MgSe8Zn7 (space group F-43m, #216), carbon at an interstitial site (C_{i}), ordered compound, μ_i set to the pure elements; HSE06 hybrid DFT (remark: a lower state may be missing; not checked against measurements); formation energy with Fermi level at valence band top (charge -1): 7.72 eV; formation energy with Fermi level at valence band top (charge -2): 10.22 eV
In2O3(111) (bixbyite, hydroxylated, bridging OH: 3.4 nm⁻²), surface In atom (bonded to 5 O; 1.5 Å below the adsorbate-free surface's top heavy atom) beside the adsorbed product of the step O-H* + AlCl3 → O-AlCl2* + HCl, at a coverage of 0.56/nm²; r²SCAN on r²SCAN+rVV10 geometries (remark: the product may have lower forms); Bader charge of In (ground state): 1.88 e; Bader charge of In (with the core hole, counting its charge): 2.28 e
reaction SiH3CH3* → SiH2CH3* + H* on Si-terminated tetragonal MoSi2(112) precovered with 4.0 PF3 per nm², supercell area of 1.24 nm²; RPBE//rev-vdW-DF2 (remark: the layer has a lower arrangement that the search missed; the surface itself rearranges; counts from the reactant's rearranged layer; the top may be too high, as its layer is in a higher form than the reactant's; the search may have missed a lower arrangement of the layer; only an estimate, as no saddle converged); energy of the transition state relative to the gas-phase reactant: 1.30 eV
adsorbate-free CoSi2(111) cut to expose an intact Si-Co-Si sandwich layer, F atom (bonded to Si of the surface; one of 3 alike) of reacted SF4 (split into FS (on Co and Si) and 3 × F (on Si)), at a coverage of 0.91/nm²; r²SCAN ΔSCF on r²SCAN+rVV10 geometries (remark: not checked against measurements; other products may be lower); core-level F 1s binding-energy shift (relative to F bonded to S in gaseous SF4, a mean over 4 such atoms, after adding the adsorbate-free surface's work function): -3.84 eV; initial-state part of the F 1s shift (relative to F bonded to S in gaseous SF4, a mean over 4 such atoms, after adding the adsorbate-free surface's work function): -1.26 eV; final-state (screening) part of the F 1s shift (relative to F bonded to S in gaseous SF4, a mean over 4 such atoms, after adding the adsorbate-free surface's work function): -2.58 eV
6-atom Mo cluster on the clean Si0.5Ge0.5(100) surface with a p(2x2) buckled-dimer reconstruction; r²SCAN+rVV10 (remark: this method missed its lab check; reactions weren't searched for, so a lower one may exist); energy of a form that breaks surface bonds, relative to the lowest intact form: -1.22 eV
surface reaction between Al(CH3)3Cl* and WO2Cl* giving Al(CH3)2Cl* and WO2(CH3)Cl* on tungsten (110); RPBE//rev-vdW-DF2 (remark: this method puts whole depositions too far uphill; a bond is so stretched that an adsorbate may be little more than its pieces); reaction energy (each species adsorbed separately): -0.09 eV
the reaction H2O* + Cl* → HCl* + OH* on Al/Cu-terminated θ-CuAl2(101); rev-vdW-DF2 (remark: not checked against measurements); reaction energy (each species adsorbed separately): 0.65 eV
monoclinic O2Zr, sulfur-for-oxygen substitution (S_{O}), charge +3, spin 1/2, on the O site with 3 Zr at a mean 2.09 Å, about C1 symmetry, nucleus: Zr with 7 O at 2.02 to 2.38 Å, 3.46 Å from the atom with the most spin; r²SCAN on HSE06 geometries (remark: this charge is never the stable one; the isotropic part lacks core polarization; in a test radical the isotropic part was over 25% off the all-electron value); axial ⁹¹Zr hyperfine coupling b (A∥ = a + 2b): -1.81 MHz
atomic Cl adsorbed on Al/Ru-terminated RuAl(110); optB88-vdW//rev-vdW-DF2 (remark: the same calculation in rev-vdW-DF2 missed its lab check); adsorption energy (negative if bound): -3.64 eV; formation energy (against HCl(g) and H2(g)): -1.44 eV
gas-phase oxidative addition IrCp + CH3OH → IrH(CH3O)Cp; transition-state theory with Eckart tunneling on ωB97M-V//ωB97X-D3(BJ) (remark: this method missed its lab check on rates; needs a change of spin, so may be far slower; another path, which needs no crossing of spins, may set the rate; overstated, as the saddle lies below the reactants; may be far slower at low pressure; strong spin-orbit coupling is left out); log10 of the rate constant in cm³ molecule⁻¹ s⁻¹ (100 °C, singlet path, high-pressure limit): -9.4; log10 of the rate constant in cm³ molecule⁻¹ s⁻¹ (200 °C, singlet path, high-pressure limit): -9.5; log10 of the rate constant in cm³ molecule⁻¹ s⁻¹ (300 °C, singlet path, high-pressure limit): -10.2; log10 of the rate constant in cm³ molecule⁻¹ s⁻¹ (400 °C, singlet path, high-pressure limit): -10.8
antipolar o-ZrO2 (Pbca) with Ce substituted at 12.5% of the cation sites, in-plane cell vectors of the polar phase's (001) plane scaled by -2% biaxial strain, own orientation of lowest energy, one special quasi-random Zr28Ce4O64 cell; r²SCAN+rVV10 (remark: not checked against measurements); energy relative to the polar Pca21 film: -33.2 meV per formula unit
MFM capacitor at V = 0 (film: Pca21 HfO2 (001), both electrodes: HfN (111) with Hf termination), NaCl-type HfN strained onto a film of 8 cation planes, sharp-interface monodomain model, polarization relative to the cubic CaF₂-type structure; r²SCAN+rVV10 (remark: not checked against measurements; the electrode is strained by up to 5.8%); out-of-plane electric field in the film (negative if it opposes the polarization): 4.1 MV/cm